## orthorhombic Sn₈LaSr (#38)
DFT-PBEsol results
mean distance from La to its 13 nearest neighbours: 3.451 Å